Computed values

crystal & space group & case & functional & remark & result \\
\hline
Σ43 (556)[1-10] symmetric tilt grain boundary in bcc Mo & - & - & DFT (r2SCAN) & - & shortest Mo-Mo distance 2.42 Å \\
diamond cubic Si & Fd-3m & As on Si's site next to Zn on Si's site, charge 0, spin 1/2, about Cs symmetry, nucleus: Si with 1 Zn at 2.34 Å and 3 Si at 2.34 Å, 3.96 Å from the atom with the most spin & PBEsol on HSE06 geometries & rough, as it's sensitive to the k-mesh; the isotropic part lacks core polarization & isotropic ²⁹Si hyperfine coupling a 5.54 MHz; axial ²⁹Si hyperfine coupling b (A∥ = a + 2b) -1.28 MHz \\
substitutional Ru at a site 1.8 Å below the Rh(100) surface & - & - & rev-vdW-DF2 & this method missed its lab check on pure metals & substitution energy (Ru taken from solid Ru, Rh returned to solid Rh) -0.07 eV; segregation energy (from the like site 3.7 Å deep, negative if this site is favored) -0.13 eV \\
the 180° domain wall on (010) in polar orthorhombic (Pca21) Hf0.625Zr0.375O2 & - & with the tetragonal pattern reversed and the polar layers in register, which is locally Pbca, one random arrangement of 168 sites & PBEsol on r2SCAN+rVV10 geometries & not checked against measurements & wall energy -24 mJ/m²; mean barrier for the wall to move one step, held flat (with oxygen crossing the cation plane) 241 mJ/m² \\
Ir(310) surface & Fm$\bar{3}$m & 15.8 Å slab, with a stepped cut in a cell of 7.19 × 7.19 Å at 115°, for the Ir atom 0.51 Å below the outermost atom & DFT (r2SCAN) & - & Bader charge -0.05 e; shortest Ir-Ir distance 2.622 Å \\
cubic ZnTe & - & interstitial oxygen, each chemical potential set to the energy per atom of the pure element & rev-vdW-DF2 with HSE06 band edges & a lower state may be missing; not checked against measurements & formation energy with Fermi level in mid gap -0.44 eV; most stable charge with Fermi level in mid gap 0.00 e \\
[Zn(CH$_2$N$_5$)(H$_2$O)$_5$]⁺(aq) + CH$_2$N$_5$⁻(aq) ⇌ [Zn(CH$_2$N$_5$)$_2$(H$_2$O)$_4$](aq) + H$_2$O & - & ligand, in any protonation state: 5-aminotetrazolate & r2SCAN-D4/SMD//B3LYP-D4 with no outer waters & the same calculation in ωB97M-V/SMD missed its lab check; the method's mean absolute error on like measurements is 8.8 log units & log10 of the binding constant at 25 °C 5.0 \\
clean RuAl(110) slab & - & C atom (bonded to 3 H and B, and to Ru of the surface; one of 2 alike) of intact adsorbed BMe3, surface coverage 1.00 nm⁻² & r2SCAN+rVV10 & - & shortest bond length C-H 1.09 Å; longest bond length C-H 1.17 Å; bond length C-B 1.61 Å; bond length C-Ru (to the surface) 2.40 Å; height above the adsorbate-free surface's top heavy atom 2.5 Å \\
amorphous InGaZnO4 of low density (5.24 g/cm³) & - & Zn atom (bonded to 4 O at 1.88 to 2.17 Å), defect-free, quenched sample 5 & LAK on r2SCAN geometries & such values missed their lab check; a learned potential made the glass & quadrupole coupling C_Q of ⁶⁷Zn -31.0 MHz \\
Ta on Mo's site beside O on S's site in free-standing monolayer 2H-MoS2 & - & - & hybrid DFT (HSE06) & not checked against measurements & formation energy when neutral (from bcc Ta, O2 gas, bcc Mo and α-S) -1.73 eV \\
Nb(CH$_3$)$_2$Cl$_2$(ads) → Nb(CH$_3$)Cl$_2$(ads) + CH$_3$(ads) on NbSi$_2$(10$\bar{1}$2) with Si termination & - & - & harmonic transition-state theory on RPBE//rev-vdW-DF2 & the surface itself rearranges; only an estimate, as no saddle converged & log10 of the forward rate constant in s⁻¹ (200 °C) 12.7; log10 of the forward rate constant in s⁻¹ (300 °C) 12.7; log10 of the forward rate constant in s⁻¹ (400 °C) 12.7; log10 of the backward rate constant in s⁻¹ (300 °C, per site at unit coverages) 0.3 \\
α-quartz SiO2(0001) with 9.7 geminal silanols per nm² & - & etch step (*O)2SiF(OH) + HF(g) + NH3(g) → (*O)2SiF2 + H2O(g) + NH3(g) (HF replacing OH, with NH3 as the proton's relay), 1.44 nm² cell & r2SCAN+rVV10 & this method missed its lab check on barriers; a higher saddle may lie on the way; the saddle covers only a later part of the step; the saddle covers only part of the step; the saddle may be that of another motion & reverse barrier (from an intermediate) 0.39 eV \\
alpha-Al2O3 & R-3c & vacancy of Al next to interstitial H, charge -2, atom: O with 1 H at 0.99 Å and 3 Al at 1.87 to 1.99 Å, 1.0 Å from the defect & r2SCAN ΔSCF & such values missed their lab check & core-level O 1s binding-energy shift (relative to the perfect crystal) 0.80 eV; initial-state part of the O 1s shift (relative to the perfect crystal) 0.45 eV; final-state (screening) part of the O 1s shift (relative to the perfect crystal) 0.35 eV \\
two-atom system of uncharged I and Hg in free space & - & minimum-energy electronic state among those found & scalar-relativistic r2SCAN & - & energy of the next electron configuration found above the lowest (0.45 Å apart) 0.09 eV; energy of the next electron configuration found above the lowest (0.5 Å apart) 0.70 eV; energy of the next electron configuration found above the lowest (0.6 Å apart) 0.13 eV; energy of the next electron configuration found above the lowest (0.7 Å apart) 0.64 eV; energy of the next electron configuration found above the lowest (0.8 Å apart) 0.31 eV; energy of the next electron configuration found above the lowest (0.9 Å apart) 0.32 eV \\
wurtzite ZnO & - & nitrogen–nitrogen complex (N$_{O}$–N$_{O}$), charge -1, spin 1/2, about Cs symmetry, nucleus: Zn with 1 N at 1.94 Å and 3 O at 1.99 to 2.02 Å, 1.94 Å from the atom with the most spin, mean of 2 alike & r2SCAN on HSE06 geometries & - & quadrupole coupling eQVzz/h of ⁶⁷Zn -15.6 MHz; net spin on the atom (in its Voronoi cell) 0.023 electrons \\
In-Ga-Zn oxide (amorphous, 2:1:2 metal atomic ratio) & - & O atom (of a hydroxyl; neighbours Zn at 1.93 Å (which has 4 O), Zn at 2.07 Å (4 O), In at 2.43 Å (5 O); H at 0.979 Å; 0.98 Å from the defect) at interstitial H (charge +1; as a hydroxyl; nearest metals Zn at 2.4 Å, Zn at 2.5 Å, In at 2.8 Å, Ga at 3.0 Å and In at 3.1 Å), broadening width 1 eV, energies corrected to reproduce the experimental peak in ZnO & LAK with a full core hole on r2SCAN geometries & not checked against measurements; a learned potential made the glass & peak cross-section of the O K-edge absorption (1st of 2 peaks) 1.47 Mb; peak cross-section of the O K-edge absorption (2nd of 2 peaks) 0.39 Mb \\